DFT results

Ni interstitial at the perfect screw (0°) dislocation in Si in Fd-3m, cubic (Burgers vector 1/2⟨110⟩, line along ⟨110⟩, core structure: glide set, reconstructed with a double period, one defect per 15.4 Å of line) was studied in DFT-r2SCAN (remark: this method missed its lab check), where its defect–dislocation binding energy for q = 0, positive for attraction equals 0.72 eV.

Within DFT-r2SCAN, N on C's site at the Si core of the basal 90° Shockley partial in SiC in P63mc (4H polytype, Burgers vector 1/3⟨1-100⟩, line along ⟨11-20⟩, glide plane (0001), core structure: glide set, with the single-period reconstruction, one defect per 12.3 Å of line) (remark: this method missed its lab check in Si; the clean core has a lower form, which was corrected for) is found to have a segregation energy to the dislocation with E$_{F}$ at VBM + 0.51 eV, sign chosen so that positive means attraction of 0.26 eV and a segregation energy to the dislocation with E$_{F}$ at VBM + 2.07 eV, sign chosen so that positive means attraction of 0.71 eV.

Within HSE06 on r2SCAN geometries, V_Al at the perfect basal screw dislocation in AlN in P6$_{3}$mc, hexagonal (Burgers vector 1/3⟨11-20⟩, line along ⟨11-20⟩, core structure: shuffle set, in the middle of a six-membered ring, one defect per 12.4 Å of line) (remark: the same calculation in r2SCAN missed its lab check in Si; the core shifts or is rebuilt, so it depends on the defects' spacing) is found to have a segregation energy to the dislocation with E$_{F}$ at VBM + 0.27 eV, sign chosen so that positive means attraction of 5.20 eV and a segregation energy to the dislocation with E$_{F}$ at VBM + 5.28 eV, sign chosen so that positive means attraction of 2.22 eV.

Within HSE06 on r2SCAN geometries, interstitial F at the core of the 30° Shockley partial dislocation with In core atoms in InP in F-43m, cubic (Burgers vector 1/6⟨112⟩, line along ⟨110⟩, glide plane (111), core structure: glide set, with its core atoms paired along the line, one defect per 16.7 Å of line) (remark: the same calculation in r2SCAN missed its lab check in Si; includes the potential of a charged line, which depends on the cell) is found to have a binding energy to the dislocation, positive if they attract, Fermi level 65% of the way up the gap, charge +1 at the core and -1 in the bulk of 1.57 eV and a defect–dislocation binding energy for q = +1, positive for attraction of 2.57 eV.

Within HSE06 on r2SCAN geometries, Au dopant on the Ge lattice site at the Shockley partial with 30° between its line and Burgers vector in Ge in Fd-3m, cubic (Burgers vector 1/6⟨112⟩, line along ⟨110⟩, glide plane (111), core structure: glide set, with its core atoms paired along the line, one defect per 16.1 Å of line) (remark: the same calculation in r2SCAN missed its lab check in Si; an electronic state is unsure) is found to have a segregation energy to the dislocation with E$_{F}$ at VBM + 0.11 eV, sign chosen so that positive means attraction of 1.34 eV and a segregation energy to the dislocation with E$_{F}$ at VBM + 0.61 eV, sign chosen so that positive means attraction of 1.45 eV.

B_Ga substitutional defect at a 90° Shockley partial with As core in GaAs in F-43m, cubic (Burgers vector 1/6⟨112⟩, line along ⟨110⟩, glide plane (111), core structure: glide set, with the double-period reconstruction, one defect per 16.0 Å of line) was studied in HSE06 on r2SCAN geometries (remark: the same calculation in r2SCAN missed its lab check in Si), where its defect–dislocation binding energy for q = 0, positive for attraction equals 0.43 eV.

Within DFT-r2SCAN, C_Sb substitutional defect at a 90° Shockley partial with Ga core in GaSb in F-43m, cubic (Burgers vector 1/6⟨112⟩, line along ⟨110⟩, glide plane (111), core structure: glide set, with the double-period reconstruction, one defect per 17.3 Å of line) (remark: this method missed its lab check in Si; includes the potential of a charged line, which depends on the cell) is found to have a defect–dislocation binding energy for q = -1, positive for attraction of 0.20 eV.

Os solute substituting for Nb at the screw dislocation with Burgers vector 1/2⟨111⟩ in Nb in Im-3m, cubic (1/2⟨111⟩ dislocation, line along ⟨111⟩, one defect every 8.5 Å along the dislocation) was studied in DFT-PBEsol (remark: the same calculation in r2SCAN missed its lab check in other metals; only the best place tried, as it's hardly bound or is repelled), where its binding energy to the dislocation (positive = attractive) equals -0.07 eV.

Within HSE06 on r2SCAN geometries, substitutional N on the As site at the As-core 30° Shockley partial in BAs in F-43m, cubic (Burgers vector 1/6⟨112⟩, line along ⟨110⟩, glide plane (111), core structure: glide set, with its core atoms paired along the line, one defect per 13.5 Å of line) (remark: the same calculation in r2SCAN missed its lab check in Si; includes the potential of a charged line, which depends on the cell) is found to have a segregation energy to the dislocation with E$_{F}$ at VBM + 0.12 eV, sign chosen so that positive means attraction of 0.86 eV and a segregation energy to the dislocation with E$_{F}$ at VBM + 1.16 eV, sign chosen so that positive means attraction of 2.50 eV.

Within HSE06 on r2SCAN geometries, Zn interstitial at the P-core Lomer dislocation in GaP in F-43m, cubic (Burgers vector 1/2⟨110⟩, line along ⟨110⟩, glide plane (001), core structure: 5/7 ring, one defect per 15.4 Å of line) (remark: the same calculation in r2SCAN missed its lab check in Si; may be much too strong, as the cell's other dislocations add to the shear; the crystal between the cell's cores is strongly sheared) is found to have a segregation energy to the dislocation with E$_{F}$ at VBM + 0.37 eV, sign chosen so that positive means attraction of 0.11 eV and a segregation energy to the dislocation with E$_{F}$ at VBM + 1.59 eV, sign chosen so that positive means attraction of 2.62 eV.

Within RPBE on PBEsol geometries, Re_W at a ⟨100⟩-type edge dislocation in W in Im-3m, cubic (dislocation with b = ⟨100⟩ lying along ⟨011⟩ in the (011) slip plane, defect–image distance 8.9 Å along the line) (remark: the same calculation in r2SCAN missed its lab check) is found to have a binding energy to the dislocation (positive = attractive) of 0.76 eV.